First-principles data

gaseous Al2(C7H17N2O)2(Me)4 in the saturated vapor over solid Al2(C7H17N2O)2(Me)4 (C7H17N2O has SMILES CN(C)CC([O-])CN(C)C), molecular crystal, sp. gr. P1̄, primitive cell with 1 formula unit, packing borrowed from the In analogue (hypothetical), fully ordered model of a disordered crystal by r2SCAN+rVV10//rev-vdW-DF2 (remark: the same calculation in rev-vdW-DF2 missed its lab check on differences between like compounds; melting and decomposition are ignored) → mole fraction at the temperature giving a vapor pressure of 1 Torr 0.95
gaseous TiC20H40O5 in the saturated vapor over solid Ti2(thd)2(OiPr)6, molecular crystal, space group P-1, 1 formula unit per primitive cell, hypothetical packing copied from the Hf analogue, an ordered model of a disordered crystal by rev-vdW-DF2 (remark: this method missed its lab check on differences between like compounds; melting and decomposition are ignored; this method overstates metal-organics' vapor pressures, on average over tenfold; a very soft mode may overstate the entropy and pressure; this functional's sublimation energies depend on the pseudopotentials) → mole fraction at the temperature giving a vapor pressure of 1 Torr 1
gaseous AlC12H26NO3 in the saturated vapor over solid Al2(C11H23NO3)2(Me)2 (C11H23NO3 has SMILES COCCN(CC(C)(C)[O-])CC(C)(C)[O-]), molecular crystal, space group P-1, 1 formula unit per primitive cell by rev-vdW-DF2 (remark: this method missed its lab check on differences between like compounds; melting and decomposition are ignored; this method overstates metal-organics' vapor pressures, on average over tenfold; this functional's sublimation energies depend on the pseudopotentials) → mole fraction at the temperature giving a vapor pressure of 1 Torr 0.026
gaseous Ga2(C5H9O2)2(C4H9)4 in the saturated vapor over solid Ga2(C5H9O2)2(C4H9)4 (C5H9O2 has SMILES [O-]CC1CCCO1, C4H9 has SMILES [CH2-]C(C)C), molecular solid, space group P1̄, 1 formula unit in the primitive cell, assumed isostructural with the aluminum analog by PBE0-D4//rev-vdW-DF2 (remark: the same calculation in rev-vdW-DF2 missed its lab check on differences between like compounds; melting and decomposition are ignored; this method overstates metal-organics' vapor pressures, on average over tenfold) → mole fraction at the temperature giving a vapor pressure of 1 Torr 1
gaseous Mg2(thd)2(dmamp)2 in the saturated vapor over solid Mg2(thd)2(dmamp)2, crystalline molecular solid, P1̄ symmetry, primitive-cell Z = 1 by r2SCAN+rVV10//rev-vdW-DF2 (remark: the same calculation in rev-vdW-DF2 missed its lab check on differences between like compounds; melting and decomposition are ignored; a very soft mode may overstate the entropy and pressure) → mole fraction at the temperature giving a vapor pressure of 1 Torr 1
gaseous Ti2(iPr-amd)2Cl6 in the saturated vapor over solid Ti2(iPr-amd)2Cl6, molecular solid, P21/c, 2 f.u. per primitive cell by PBE0-D4//rev-vdW-DF2 (remark: the same calculation in rev-vdW-DF2 missed its lab check on differences between like compounds; melting and decomposition are ignored; this method overstates metal-organics' vapor pressures, on average over tenfold) → mole fraction at the temperature giving a vapor pressure of 1 Torr 2.5e-09
gaseous InC4H12Sb in the saturated vapor over solid In3(C2H6Sb)3(Me)6 (C2H6Sb has SMILES [CH3][Sb-][CH3]), molecular crystal, space group P21/c, 4 formula units per primitive cell by r2SCAN+rVV10//rev-vdW-DF2 (remark: the same calculation in rev-vdW-DF2 missed its lab check on differences between like compounds; melting and decomposition are ignored; a very soft mode may overstate the entropy and pressure) → mole fraction at the temperature giving a vapor pressure of 1 Torr 0.0016
gaseous GaC9F6H16NO2 in the saturated vapor over solid Ga2(C7H10F6NO2)2(Me)4 (C7H10F6NO2 has SMILES COCCNCC([O-])(C(F)(F)F)C(F)(F)F), molecular crystal, space group P21/c, 2 formula units per primitive cell, hypothetical packing copied from the In analogue by rev-vdW-DF2 (remark: this method missed its lab check on differences between like compounds; melting and decomposition are ignored; this method overstates metal-organics' vapor pressures, on average over tenfold; the molecule's bonds changed as the crystal relaxed, so its structure may be wrong; the molecule's bonding changes as it leaves the crystal; this functional's sublimation energies depend on the pseudopotentials) → mole fraction at the temperature giving a vapor pressure of 1 Torr 1